Simulation summary

Q: What does DD-r²SCAN give for iron substituting for hafnium in m-hafnium dioxide (net spin 4 μB at charge 0 and 5 μB at charge -1) (remark: the spin is unsure)?
A: The (0/1-) level relative to the valence band maximum is 0.93 eV and the (0/1-) level's depth below the conduction band minimum is 5.65 eV.

Q: What does DFT (r2SCAN) give for antimony substituting for gallium in β-gallia (in its lowest form at each charge) (remark: not checked against measurements)?
A: The (2+/0) level relative to the valence band maximum is 2.65 eV, the ∂(ε(+2/0) − E_VBM)/∂P is 30 meV/GPa and the pressure coefficient of EC − ε(+2/0) is 15 meV/GPa.

Task: estimate the r²SCAN+rVV10 result for Hf_W with an adjacent S vacancy in freestanding single-layer 2H-WS₂ (remark: depends on the cell's size; such values missed their lab check).
Answer: (1+/0) level relative to the valence band maximum -0.22 eV, (1+/0) level's depth below the conduction band minimum 2.19 eV and (+1/0) charge transition level relative to the vacuum level -6.17 eV

Task: estimate the hybrid DFT (HSE06) result for a chromium interstitial in tetragonal zirconium oxide (remark: a lower state may be missing; less sure for a partly filled d or f shell; a charge may not be stable; the host's gap may be too narrow; this method missed its lab check).
Answer: (4+/3+) level relative to the valence band maximum 1.46 eV and (4+/3+) level's depth below the conduction band minimum 4.28 eV

Q: What does DD-r²SCAN give for iridium substituting for gallium in CuAu-I ordered In₀.₅Ga₀.₅As (space group P4̄m2) (net spin 1 μB at charge +1 and 2 μB at charge 0) (remark: the spin is unsure)?
A: The (1+/0) level relative to the valence band maximum is 0.42 eV and the (1+/0) level's depth below the conduction band minimum is 0.23 eV.

Q: What does G0W0@r²SCAN + r²SCAN relaxation energies give for interstitial P in cubic Sc2O3 (space group Ia-3) (remark: a lower state may be missing; an unsure finite-size correction; the host's gap may be too narrow; not converged with the cell's size; not checked against measurements)?
A: The (3+/1+) level relative to the valence band maximum is 3.80 eV.

Q: What does DFT (r2SCAN) give for F on O's site next to F on O's site in α-Al2O3 (space group R-3c) (in its lowest form at each charge) (remark: the pair may not be bound; its two charges lie on unlike sites or axes; not checked against measurements)?
A: The (2+/0) level relative to the valence band maximum is 5.88 eV, the ∂(ε(+2/0) − E_VBM)/∂P is 19 meV/GPa and the pressure coefficient of EC − ε(+2/0) is 30 meV/GPa.

Q: What does HSE06 on r²SCAN geometries give for an extra Li atom in amorphous Si2N2O (mean over cells' lowest sites) (remark: not checked against measurements; a learned potential made the glass; the guest binds to a flaw of the glass in some cells; charge or spin leaves the guest in some cells)?
A: The (1+/0) level relative to the valence band maximum is 3.15 eV.